Simulation summary

Crystal	Space group	Case	Method	Remark	Result
Al7BN8	Cm	Ta on B's site, an ordered alloy, with the pure elements as reservoirs	r2SCAN with HSE06 band edges	not converged with the cell's size; not checked against measurements	defect formation energy at mid-gap -0.54 eV; favored charge state for the Fermi level at the gap center 2 e
tetragonal ZrO₂	-	Mn_Zr center, atoms exchanged with reservoirs of the pure elements	r2SCAN with HSE06 band edges	not checked against measurements	defect formation energy at mid-gap 6.12 eV; favored charge state for the Fermi level at the gap center -1 e
B-Ta2O5	C2/c	Mn on Ta's site, with the pure elements as reservoirs	r2SCAN with HSE06 band edges	not checked against measurements	defect formation energy at mid-gap 5.26 eV; favored charge state for the Fermi level at the gap center -1 e
zinc-blende InSb	-	Sn_In center, atoms exchanged with reservoirs of the pure elements	r2SCAN+rVV10 with HSE06 band edges	an unsure finite-size correction; not checked against measurements	defect formation energy at mid-gap 0.36 eV; favored charge state for the Fermi level at the gap center 1 e
diamond-cubic Ge	Fd-3m	Pb on Ge's site, with the pure elements as reservoirs	r2SCAN with HSE06 band edges	an unsure finite-size correction; not checked against measurements	defect formation energy at mid-gap 0.93 eV; favored charge state for the Fermi level at the gap center 0.00 e
hexagonal La₂O₃	-	Znᵢ center, atoms exchanged with reservoirs of the pure elements	HSE	a lower state may be missing; not checked against measurements	defect formation energy at mid-gap 2.38 eV; favored charge state for the Fermi level at the gap center 2 e; defect formation energy at the valence band maximum (q = +2) -2.89 eV; defect formation energy at the valence band maximum (q = 0) 4.43 eV; defect formation energy at the valence band maximum (q = -3) 18.33 eV
zinc-blende ZnTe	-	Ruᵢ center, atoms exchanged with reservoirs of the pure elements	r2SCAN+rVV10 with HSE06 band edges	a lower state may be missing; not checked against measurements	defect formation energy at mid-gap 2.93 eV; favored charge state for the Fermi level at the gap center 0.00 e
zinc-blende Ge₀.₅Si₀.₅	F4̄3m	Fᵢ center, atoms exchanged with reservoirs of the pure elements	HSE	a lower state may be missing; not checked against measurements	defect formation energy at mid-gap -1.80 eV; favored charge state for the Fermi level at the gap center -1 e; defect formation energy at the valence band maximum (q = +1) -1.93 eV; defect formation energy at the valence band maximum (q = -1) -1.25 eV
cubic InP	F4̄3m	Nb_In center, atoms exchanged with reservoirs of the pure elements	HSE	a hybrid suits this metal reservoir poorly; not checked against measurements	defect formation energy at mid-gap 0.89 eV; favored charge state for the Fermi level at the gap center 0.00 e; defect formation energy at the valence band maximum (q = +2) 0.09 eV; defect formation energy at the valence band maximum (q = +1) 0.29 eV; defect formation energy at the valence band maximum (q = 0) 0.89 eV
rutile SnO₂	-	Cd_Sn center, atoms exchanged with reservoirs of the pure elements	HSE	not checked against measurements	defect formation energy at mid-gap 5.99 eV; favored charge state for the Fermi level at the gap center -2 e; defect formation energy at the valence band maximum (q = 0) 6.63 eV; defect formation energy at the valence band maximum (q = -1) 7.56 eV; defect formation energy at the valence band maximum (q = -2) 8.85 eV
alpha-Si₃N₄	P31c	Kᵢ center, atoms exchanged with reservoirs of the pure elements	rev-vdW-DF2 with HSE06 band edges	a lower state may be missing; not checked against measurements	defect formation energy at mid-gap 0.65 eV; favored charge state for the Fermi level at the gap center 1 e
YAG (Al₅Y₃O₁₂)	Ia3̄d	Sb_Al center, substitutional 16a site bonded to 6 O, mean bond length at the site 1.92 Å, atoms exchanged with the pure elemental phases	rev-vdW-DF2 with HSE06 band edges	not checked against measurements	defect formation energy at mid-gap 5.80 eV; favored charge state for the Fermi level at the gap center 2 e
orthorhombic GeAsSe	Pnna	Br_Se center, atoms exchanged with reservoirs of the pure elements	HSE	not checked against measurements	defect formation energy at mid-gap 0.55 eV; favored charge state for the Fermi level at the gap center 1 e; defect formation energy at the valence band maximum (q = +1) -0.60 eV; defect formation energy at the valence band maximum (q = -1) 2.61 eV
wurtzite CdSe	P6₃mc	Nᵢ center, atoms exchanged with reservoirs of the pure elements	r2SCAN+rVV10 with HSE06 band edges	a lower state may be missing; not checked against measurements	defect formation energy at mid-gap 3.54 eV; favored charge state for the Fermi level at the gap center 1 e
zinc-blende ZnSe	F-43m	interstitial Co, with the pure elements as reservoirs	r2SCAN with HSE06 band edges	a lower state may be missing; not checked against measurements	defect formation energy at mid-gap 1.73 eV; favored charge state for the Fermi level at the gap center 1 e
alpha-Ga2O3	R-3c	P on Ga's site, with the pure elements as reservoirs	rev-vdW-DF2 with HSE06 band edges	not checked against measurements	defect formation energy at mid-gap -0.39 eV; favored charge state for the Fermi level at the gap center 2 e